In2Sb2TeSe5, sheet by DFT (LDA) (remark: doubtful: it includes the strain energy of another functional's geometry) -> formation energy -0.3 eV/atom
InGa3As4 (space group Cm) by WC (remark: doubtful: it includes the strain energy of another functional's geometry) -> formation energy -0.2 eV/atom
Y2Sc3N5 (space group C2/m) by DFT-PBE (remark: doubtful: it includes the strain energy of another functional's geometry) -> formation energy -1.8 eV/atom
Ca3Au (space group Pnma) by DFT (LDA) (remark: doubtful: it includes the strain energy of another functional's geometry) -> formation energy -0.5 eV/atom
Cd6S5Te (space group P3m1) by DFT-PBEsol -> formation energy -0.6 eV/atom
YNbO4 (space group P21) by DFT-PBE (remark: doubtful: it includes the strain energy of another functional's geometry) -> formation energy -3.1 eV/atom
In4Ga4Se5S3, sheet by MACE-MPA-0 (machine-learned potential) -> formation energy -0.6 eV/atom
Mg2Cl3Br (space group P-6m2) by revTPSS (remark: doubtful: it includes the strain energy of another functional's geometry) -> formation energy -1.6 eV/atom
TaNb2Si6 (space group C222) by DFT-PBE -> formation energy -0.5 eV/atom
MgHgI4 (space group P21/m) by PET-MAD-S 1.6+D3(BJ) (machine-learned potential) -> formation energy -1.0 eV/atom
LaAuAl3 (space group I4mm) by DFT-PBEsol (remark: doubtful: it includes the strain energy of another functional's geometry) -> formation energy -0.7 eV/atom
α-SnSe (space group Pnma) by DFT-r2SCAN (remark: doubtful: it includes the strain energy of another functional's geometry) -> formation energy -0.5 eV/atom; vs observed: formation enthalpy -88.7 kJ/mol (298.15 K)
Sc6Se3Te4S2, sheet by DFT-PBE (remark: doubtful: it includes the strain energy of another functional's geometry) -> formation energy -1.5 eV/atom
CdP2SnS6 (space group R-3) by rev-vdW-DF2 -> formation energy -0.5 eV/atom
SrCo2As2 (space group I4/mmm) by DFT-r2SCAN (remark: doubtful: it includes the strain energy of another functional's geometry) -> formation energy -0.6 eV/atom
Y2CO (space group R-3m) by DFT-PBE (remark: doubtful: it includes the strain energy of another functional's geometry) -> formation energy -1.8 eV/atom
Ga5Al3N3Sb5 (space group P3m1) by SevenNet-0 (machine-learned potential) (remark: doubtful: it relaxed to a cell whose proportions differ from the given one's by over 8%) -> formation energy 0.0 eV/atom
HfZr2N3 (space group I4/mmm) by MACE-MPA-0 (machine-learned potential) -> formation energy -1.8 eV/atom
Ti2CN (space group P-3m1) by PET-OMat-S (machine-learned potential) -> formation energy -1.2 eV/atom
LiF (space group Fm-3m) by SevenNet-0+D3(BJ) (machine-learned potential) -> formation energy -3.0 eV/atom; vs observed: formation enthalpy -3.172 eV/atom (cubic, 298 K)
CuAu-type NaBi by AM05 -> formation energy -0.3 eV/atom; vs observed: formation enthalpy -15.6 kcal/mol (298 K)
TaNbN2 (space group P-6) by DFT-PBE -> formation energy -1.2 eV/atom
Si5GeN8 (space group Pm) by PET-OMat-S (machine-learned potential) -> formation energy -1.0 eV/atom
Ge2BiSb3Te8 (space group Cm) by DFT (LDA) (remark: doubtful: it includes the strain energy of another functional's geometry) -> formation energy -0.1 eV/atom